Relaxed structures from a DFT study of the reaction Si-O + HCl → Si-Cl + H-O of one molecule with one Si-O bond in amorphous Si4O5N2

They can include metastable forms, forms that only their symmetry keeps from distorting, and reference structures, such as a clean host or a free molecule. Many lattices were held, and may come from another functional. Learned potentials proposed many of the starting structures, and made any amorphous part.

A cell of the film with the gas or its products, at a minimum along the reaction's path (1 Cl, 1 H, 20 N, 50 O and 40 Si atoms), relaxed in r2SCAN+rVV10:
112
Lattice="11.5754 -0.0399 0.2041 -0.0436 11.2367 -0.0769 0.205 -0.0752 11.602" pbc="T T T"
Si 11.484 6.28 0.248
N 1.14 5.129 0.263
O 4.848 6.021 0.344
O 0.667 7.751 0.345
O 3.208 8.778 0.253
O 8.964 8 0.427
O 8.958 1.265 0.538
Si 10.414 0.557 0.699
O 6.32 0.987 1.008
Si 1.981 8.309 1.186
O 6.093 8.77 1.365
N 10.305 5.971 1.53
Si 2.44 0.1 1.754
Si 4.171 6.024 1.826
Si 1.838 5.391 1.879
N 2.662 6.89 1.894
Si 9.472 7.481 1.879
N 1.463 9.83 1.906
O 11.131 3.15 2.023
O 3.977 11.093 2.021
N 3.278 4.479 2.171
N 10.981 0.39 2.322
Si 5.327 0.817 2.29
N 1.93 1.655 2.44
O 10.502 8.685 2.394
Si 10.723 4.654 2.602
Si 0.204 1.897 2.672
O 4.685 2.248 2.716
Si 6.434 7.864 2.671
Si 11.453 9.989 2.703
O 5.369 6.619 2.753
Si 3.206 2.894 2.95
N 8.111 7.321 2.892
N 0.634 5.312 3.103
O 6.202 0.138 3.448
O 9.674 4.315 3.82
N 6.556 8.765 4.151
Cl 3.298 8.876 4.194
O 11.595 10.072 4.322
N 11.456 2.359 4.515
Si 8.08 8.02 4.478
N 2.779 3.077 4.61
O 9.156 9.197 4.636
Si 6.295 10.368 4.626
Si 0.562 5.818 4.734
H 2.347 8.066 4.729
O 8.709 1.988 4.81
Si 9.896 3.093 4.888
Si 1.163 2.999 5.269
O 10.652 6.48 5.304
Si 10.379 9.948 5.353
N 1.379 7.118 5.539
O 7.477 11.008 5.544
O 0.742 4.526 5.682
O 8.123 6.981 5.713
O 5.073 10.469 5.66
O 10.058 0.135 6.032
Si 8.611 0.862 6.003
O 4.607 1.734 6.157
Si 3.354 2.733 6.208
O 9.865 3.584 6.445
Si 11.332 7.485 6.41
O 10.777 8.971 6.557
N 1.736 2.291 6.727
Si 4.868 0.32 6.878
O 3.819 3.895 7.245
Si 1.869 7.21 7.209
O 2.532 8.663 7.246
Si 7.986 6.669 7.286
O 3.479 11.098 7.547
N 8.472 1.552 7.561
O 7.196 5.284 7.551
O 2.833 6.136 7.833
N 0.259 7.207 7.816
Si 9.593 2.837 7.881
O 7.102 7.878 7.864
O 6.051 0.407 7.978
O 9.38 6.594 8.111
Si 3.425 9.609 8.143
Si 1.062 2.451 8.297
O 4.934 9.064 8.313
O 6.363 2.948 8.445
Si 3.029 4.659 8.433
O 11.011 2.337 8.451
Si 7.076 1.493 8.562
Si 7.244 4.254 8.805
Si 5.894 7.938 8.911
O 8.816 3.797 8.951
N 1.576 3.927 9.035
Si 10.536 7.184 9.123
O 1.65 1.235 9.225
O 5.053 6.601 9.186
O 2.802 9.68 9.605
O 9.89 8.594 9.671
N 3.704 4.659 10.021
O 7.425 1.277 10.127
O 6.601 4.839 10.171
Si 5.116 5.506 10.398
O 10.971 6.267 10.401
O 6.543 8.129 10.38
Si 2.197 4.106 10.678
Si 1.728 1.27 10.843
Si 3.55 10.047 10.977
O 5.173 10.249 10.99
Si 9.352 9.227 11.081
O 2.389 2.661 11.348
N 7.894 10.157 11.264
O 11.743 1.292 11.492
Si 6.426 9.301 11.464
N 2.685 0.119 11.629
Si 7.75 0.617 11.565
O 10.519 10.221 11.602

A cell of the film after the reaction (1 Cl, 1 H, 20 N, 50 O and 40 Si atoms), relaxed in r2SCAN+rVV10:
112
Lattice="11.5754 -0.0399 0.2041 -0.0436 11.2367 -0.0769 0.205 -0.0752 11.602" pbc="T T T"
N 1.163 5.131 0.233
Si 11.507 6.299 0.232
O 4.769 5.97 0.316
O 3.228 8.762 0.337
O 0.69 7.755 0.386
O 8.962 8.03 0.419
O 8.947 1.25 0.602
Si 10.408 0.556 0.689
O 6.3 1.084 0.864
Si 1.992 8.294 1.254
O 6.07 8.781 1.342
N 10.303 5.988 1.494
Si 2.416 0.105 1.702
O 3.988 11.189 1.719
Si 4.158 5.987 1.824
Si 1.833 5.373 1.876
Si 9.47 7.501 1.868
O 11.129 3.152 1.978
N 2.666 6.875 1.963
N 1.509 9.809 2.012
Si 5.335 0.844 2.15
N 3.268 4.451 2.176
N 11.029 0.383 2.283
N 1.938 1.66 2.394
O 10.507 8.695 2.407
Si 0.215 1.908 2.63
Si 10.716 4.659 2.555
Si 6.412 7.859 2.63
O 4.709 2.241 2.699
O 5.375 6.591 2.708
Si 11.464 9.995 2.73
Si 3.221 2.858 2.935
N 8.093 7.353 2.873
N 0.616 5.295 3.072
O 6.213 0.052 3.227
O 9.661 4.328 3.76
N 6.451 8.738 4.126
O 11.515 10.134 4.347
Cl 3.78 10.26 4.346
N 11.454 2.361 4.47
Si 8.003 8.059 4.453
Si 5.965 10.345 4.487
N 2.812 2.966 4.608
O 9.034 9.27 4.6
O 8.677 2.036 4.698
Si 0.562 5.819 4.703
Si 9.89 3.103 4.819
Si 1.172 2.972 5.235
O 10.642 6.465 5.285
Si 10.27 9.966 5.338
O 7.203 -0.02 5.435
N 1.371 7.122 5.468
O 0.789 4.509 5.633
O 8.095 7.045 5.712
Si 8.421 0.913 5.863
O 9.834 0.12 6.002
O 4.573 1.442 6.157
Si 3.344 2.522 6.192
Si 11.359 7.505 6.348
O 5.434 10.02 6.26
O 9.856 3.602 6.371
O 10.698 8.955 6.507
N 1.689 2.196 6.683
H 6.139 9.601 6.796
Si 4.882 0.18 7.102
Si 1.899 7.113 7.1
O 2.699 8.497 7.218
O 3.84 3.641 7.267
Si 7.989 6.717 7.281
N 8.354 1.622 7.434
O 7.182 5.343 7.561
O 2.821 5.943 7.642
O 3.449 10.971 7.668
Si 9.546 2.839 7.785
N 0.294 7.24 7.766
O 7.062 7.922 7.859
O 9.376 6.636 8.11
O 6.01 0.432 8.207
Si 0.998 2.386 8.245
Si 3.398 9.462 8.236
O 10.946 2.293 8.366
Si 3.019 4.52 8.36
O 6.332 2.996 8.47
O 4.938 9.053 8.506
Si 7.087 1.565 8.575
Si 7.243 4.292 8.797
O 8.809 3.809 8.883
N 1.544 3.852 8.99
Si 5.905 7.884 8.983
Si 10.576 7.222 9.084
O 1.567 1.163 9.172
O 5.026 6.566 9.179
O 9.899 8.616 9.647
O 2.709 9.482 9.664
N 3.683 4.594 9.957
O 7.602 1.362 10.087
O 6.602 4.856 10.176
Si 5.079 5.45 10.376
O 11.023 6.317 10.371
O 6.582 8.064 10.43
Si 2.171 4.064 10.633
Si 1.653 1.23 10.787
O 5.125 10.205 10.937
Si 3.495 9.987 10.991
Si 9.339 9.241 11.052
N 7.868 10.177 11.207
O 2.361 2.606 11.287
O 11.674 1.328 11.439
Si 6.407 9.308 11.442
Si 7.777 0.647 11.523
N 2.53 0.025 11.569
O 10.505 10.229 11.579

A cell of the film with the gas or its products, at a minimum along the reaction's path (1 Cl, 1 H, 20 N, 50 O and 40 Si atoms), relaxed in r2SCAN+rVV10:
112
Lattice="11.6314 -0.2561 0.1706 -0.2457 10.8403 -0.216 0.1691 -0.2202 11.2723" pbc="T T T"
O 3.582 6.298 0.125
Si 8.303 3.259 0.156
O 6.838 9.81 0.217
N 11.287 9.046 0.467
N 8.399 8.017 0.656
O 7.936 4.697 0.849
O 5.31 0.975 0.896
O 2.114 8.226 0.851
O 10.804 0.706 0.978
O 5.419 4.872 1.05
N 2.682 1.826 1.295
O 8.963 2.375 1.349
Si 9.905 8.43 1.33
Si 3.067 7.067 1.463
Si 0.69 8.656 1.514
Si 7.647 9.371 1.592
O 0.121 3.02 1.83
Si 6.777 4.95 1.929
Si 4.153 1.324 1.99
Si 10.383 1.857 1.996
N 10.935 7.39 2.223
Si 1.581 2.562 2.429
O 4.328 7.482 2.427
N 9.133 9.65 2.368
O 2.067 6.322 2.476
O 6.732 6.397 2.647
O 6.501 9.585 2.699
O 4.612 2.561 2.922
N 1.118 9.529 2.887
O 3.815 0.082 3.022
O 6.889 3.819 3.071
O 2.095 3.908 3.172
Si 5.394 6.835 3.469
O 6.707 1.274 3.628
N 10.208 1.324 3.606
N 1.44 1.361 3.649
Si 1.485 5.324 3.593
O 11.489 5.131 3.667
Si 10.732 6.576 3.701
Si 2.377 -0.098 3.761
Si 5.975 2.695 3.77
Si 9.409 10.552 3.79
Si 6.538 10.605 3.95
O 4.76 5.519 4.237
O 9.194 6.321 4.182
Si 0.38 9.367 4.454
O 5.941 7.807 4.629
Si 11.578 1.074 4.662
N -0.064 7.764 4.74
N 10.783 10.273 4.789
N 8.016 10.485 4.803
O 5.296 10.263 4.909
O 1.785 5.852 5.132
N 1.844 10.084 5.188
N 5.678 3.132 5.397
O 6.965 5.546 5.52
Si 5.504 4.872 5.554
Si 8.541 5.763 5.567
Si 5.33 8.838 5.688
O 0.105 2.24 5.807
Cl 2.752 3.276 5.902
O 9.178 4.314 5.891
Si 0.831 6.918 5.934
O 3.836 8.406 5.986
H 2.847 2.064 6.332
O 9.111 1.819 6.42
Si 8.26 0.466 6.533
Si 2.552 9.233 6.512
Si 5.521 2.052 6.744
O 6.786 1.062 6.783
O 8.863 6.77 6.796
O 4.765 5.329 6.923
O 1.55 8.016 6.873
O 6.165 8.952 7.048
O 4.321 0.964 7.084
Si 9.1 3.278 7.115
O 11.381 6.016 7.112
Si 11.549 1.914 7.585
N 8.373 10.372 7.719
Si 10.13 6.822 7.807
O 11.177 0.338 7.861
N 10.51 3.209 8.029
O 10.391 8.421 8.035
O 2.976 9.913 7.953
N 5.384 3.004 8.119
O 1.277 2.529 8.232
O 7.91 3.696 8.167
Si 4.547 4.497 8.308
Si 6.908 9.644 8.314
Si 9.977 10.006 8.271
Si 4.314 0.216 8.579
O 2.99 4.563 8.711
O 9.887 5.807 9.084
Si 6.631 3.475 9.178
Si 1.701 3.743 9.244
O 7.461 8.4 9.228
N 5.946 -0.156 9.255
Si 10.538 4.308 9.347
O 0.471 4.745 9.562
N 5.632 4.874 9.609
O 10.188 10.208 9.858
N 4.021 1.15 10.005
O 1.414 0.364 10.52
N 7.028 2.382 10.5
O 9.676 3.512 10.465
Si 5.735 1.032 10.57
O 2.057 2.99 10.607
Si 7.322 8.096 10.799
Si 2.572 1.479 10.882
Si 11.366 10.335 10.97
Si 5.288 5.659 11.07
O 6.15 7.034 11.086

A cell of the film after the reaction (1 Cl, 1 H, 20 N, 50 O and 40 Si atoms), relaxed in r2SCAN+rVV10:
112
Lattice="11.6314 -0.2561 0.1706 -0.2457 10.8403 -0.216 0.1691 -0.2202 11.2723" pbc="T T T"
Si 8.221 3.26 0.123
O 3.556 6.319 0.122
O 6.849 9.812 0.182
N 11.282 9.076 0.484
N 8.396 8.02 0.655
O 7.874 4.699 0.821
O 5.304 0.969 0.927
O 2.082 8.219 0.862
O 10.747 0.724 0.957
O 5.375 4.884 1.061
N 2.682 1.869 1.294
O 8.916 2.393 1.321
Si 9.899 8.439 1.332
Si 3.048 7.074 1.47
Si 0.676 8.675 1.533
Si 7.643 9.393 1.572
O 0.1 3.025 1.81
Si 6.744 4.969 1.925
Si 4.145 1.352 2.009
Si 10.343 1.879 1.977
N 10.928 7.404 2.232
Si 1.556 2.567 2.428
O 4.318 7.538 2.397
N 9.123 9.656 2.359
O 2.097 6.296 2.504
O 6.717 6.431 2.613
O 6.486 9.668 2.659
O 4.62 2.582 2.941
N 1.119 9.527 2.912
O 3.796 0.116 3.046
O 6.878 3.87 3.093
O 2.063 3.88 3.235
Si 5.385 6.887 3.432
N 10.182 1.335 3.589
N 1.403 1.355 3.629
Si 1.485 5.316 3.625
O 6.718 1.336 3.687
O 11.489 5.144 3.671
Si 10.728 6.585 3.71
Si 2.36 -0.083 3.785
Si 5.968 2.752 3.812
Si 9.651 -0.285 3.994
Si 6.794 -0.192 4.154
O 4.735 5.602 4.224
O 9.185 6.328 4.175
Si 0.372 9.373 4.475
O 5.958 7.867 4.572
Si 11.553 1.098 4.654
N -0.071 7.767 4.759
N 10.774 10.291 4.787
N 8.018 10.463 4.79
O 5.312 10.288 4.914
O 1.768 5.825 5.167
N 1.831 10.087 5.212
N 5.66 3.233 5.418
Si 5.476 4.968 5.548
O 6.926 5.66 5.531
Si 8.512 5.797 5.561
Si 5.336 8.84 5.667
O 0.073 2.305 5.776
Cl 2.899 2.893 5.947
O 9.077 4.32 5.883
Si 0.825 6.908 5.95
O 3.841 8.418 5.959
O 9.054 1.815 6.411
Si 8.274 0.427 6.529
Si 2.553 9.225 6.522
H 6.042 0.411 6.622
Si 4.737 2.37 6.644
O 6.779 1.017 6.799
O 8.872 6.806 6.777
O 4.701 5.422 6.908
O 1.565 7.997 6.879
O 6.164 8.973 7.034
O 4.404 0.82 7.109
Si 8.986 3.276 7.101
O 11.374 6.013 7.133
Si 11.498 1.972 7.557
N 8.394 10.338 7.717
O 11.161 0.383 7.837
Si 10.124 6.838 7.803
N 10.414 3.238 8.003
O 10.426 8.432 8.02
O 2.99 9.846 7.989
N 5.107 3.078 8.12
O 7.745 3.644 8.109
O 1.203 2.628 8.215
Si 4.43 4.645 8.322
Si 6.932 9.616 8.324
Si 10.006 10.016 8.256
Si 4.337 0.137 8.625
O 2.856 4.743 8.668
Si 6.463 3.443 9.115
O 9.83 5.828 9.074
Si 1.646 3.815 9.236
O 7.472 8.351 9.214
N 5.961 -0.216 9.296
Si 10.46 4.319 9.334
O 0.375 4.739 9.622
N 5.569 4.91 9.599
O 10.212 10.211 9.839
N 4.024 1.093 10.025
O 9.573 3.511 10.417
O 1.396 0.42 10.535
N 6.929 2.382 10.466
O 2.142 3.034 10.543
Si 5.726 0.993 10.595
Si 7.324 8.08 10.792
Si 2.582 1.51 10.875
Si 11.359 10.359 10.976
Si 5.261 5.673 11.076
O 6.139 7.039 11.097
